DFT results

Crystal	Space group	System	Method	Remark	Result
Ba2Zn2GeSn	P-6m2, no. 187	+3% uniaxial deformation along [0001]	GGA-PBEsol	doubtful	energy relative to the unstrained cell 4.674 meV/atom
C8H10N2O6	P1	+2.4% uniaxial strain along [100]	PET-MAD-S 1.6+D3(BJ) (machine-learned potential)	-	energy relative to the unstrained cell 0.247 meV/atom; uniaxial stress, positive in tension 0.373 GPa
Sc3InN4	C2/c, no. 15	-1.5% isotropic strain within the (001) plane	MACE-MPA-0 (machine-learned potential)	-	energy relative to the unstrained cell 7.234 meV/atom; mean in-plane stress, positive in tension -6.774 GPa
K2AuCuSe2	C2/m, no. 12	-1.5% isotropic strain within the (010) plane	r2SCAN meta-GGA	-	energy relative to the unstrained cell 2.867 meV/atom; mean in-plane stress, positive in tension -0.951 GPa
Y6CoBiSb	P-6, no. 174	+3% isotropic strain within the (10-10) plane	PET-MAD-S 1.6 (machine-learned potential)	-	energy relative to the unstrained cell 10.80 meV/atom; mean in-plane stress, positive in tension 2.335 GPa
Cu2Al3	P-3m1	+1.6% biaxial strain in the (10-10) plane	PET-OMat-S (machine-learned potential)	-	energy relative to the unstrained cell 3.646 meV/atom; mean in-plane stress, positive in tension 2.443 GPa
Sn3Ge12Si	R3m, no. 160	-0.8% isotropic strain within the (0001) plane	SevenNet-l3i5 (machine-learned potential)	-	energy relative to the unstrained cell 0.936 meV/atom; mean in-plane stress, positive in tension -0.736 GPa
K2ScInO4	P-6m2, no. 187	+2% isotropic strain within the (0001) plane	GGA-PBEsol	-	energy relative to the unstrained cell 8.205 meV/atom; mean in-plane stress, positive in tension 4.784 GPa
PdCu8	I4/mmm, no. 139	+2.4% uniaxial deformation along [001]	PET-OMAD-S (machine-learned potential)	-	energy relative to the unstrained cell 1.706 meV/atom; uniaxial stress, positive in tension 2.035 GPa
TaAsP	P2/c	+0.8% uniaxial strain along [010]	PET-MAD-S 1.6 (machine-learned potential)	-	energy relative to the unstrained cell 0.512 meV/atom; uniaxial stress, positive in tension 1.203 GPa
strontium zirconate	Cmcm, no. 63	sheared by +1.8% between the [100] and [001] axes	rigid-ion Morse (force field)	-	energy relative to the unstrained cell 1.077 meV/atom; shear stress 1.365 GPa
Hg3MgS4	Amm2, no. 38	sheared by +2.4% between the [001] and [010] axes	CHGNet 0.3.0 (machine-learned potential)	-	energy relative to the unstrained cell 0.545 meV/atom; shear stress 0.254 GPa
B20 cobalt monosilicide	P2_13, no. 198	-1% uniaxial deformation along [111]	DFT-LDA	-	energy relative to the unstrained cell 1.192 meV/atom; uniaxial stress, positive in tension -3.568 GPa
Pb4CdS3Se2	R3m, no. 160	+1.5% isotropic strain within the (11-20) plane	GGA-PBEsol	-	energy relative to the unstrained cell 2.919 meV/atom; mean in-plane stress, positive in tension 1.252 GPa
magnesium hexafluorozirconate	P4/mmm, no. 123	+2.4% isotropic strain within the (001) plane	r2SCAN meta-GGA	-	energy relative to the unstrained cell 14.14 meV/atom; mean in-plane stress, positive in tension 5.339 GPa
Hg3Zn5S6Te2	P3m1	-1% uniaxial strain along [0001]	Stillinger-Weber (force field)	-	energy relative to the unstrained cell 0.675 meV/atom; uniaxial stress, positive in tension -0.894 GPa
IrMn	P4/mmm, no. 123	sheared by +1.2% between the [110] and [001] axes	MACE-MPA-0 (machine-learned potential)	-	energy relative to the unstrained cell 0.996 meV/atom; shear stress 1.947 GPa
InSiS3	P-31m	+3% uniaxial strain along [1-100], other dimensions held	rev-vdW-DF2	-	energy relative to the unstrained cell 6.443 meV/atom; uniaxial stress, positive in tension 3.088 GPa
GaB5P6	P3m1, no. 156	-1.5% isotropic strain within the (10-10) plane	SevenNet-l3i5 (machine-learned potential)	-	energy relative to the unstrained cell 4.958 meV/atom; mean in-plane stress, positive in tension -4.231 GPa
Mg3Y2Co2	C2/m	+1.5% biaxial strain in the (010) plane	MACE-MPA-0 (machine-learned potential)	-	energy relative to the unstrained cell 1.063 meV/atom; mean in-plane stress, positive in tension 0.518 GPa
Zr2TiPtS8	P2/m, no. 10	+2.4% uniaxial deformation along [010]	r2SCAN+D3(BJ)	-	energy relative to the unstrained cell 5.226 meV/atom; uniaxial stress, positive in tension 3.401 GPa
Co2Ag3Al2	C2/m, no. 12	-1.6% isotropic strain within the (001) plane	EAM (force field)	-	energy relative to the unstrained cell 3.918 meV/atom; mean in-plane stress, positive in tension -2.635 GPa
KYIn2Cl6	R3, no. 146	sheared by +4.5% between the [1-100] and [0001] axes	r2SCAN meta-GGA	-	energy relative to the unstrained cell 1.168 meV/atom; shear stress 0.258 GPa
SiGe	P-6m2, no. 187	+0.75% isotropic strain within the (10-10) plane	GGA-PBEsol	-	energy relative to the unstrained cell 1.373 meV/atom; mean in-plane stress, positive in tension 1.361 GPa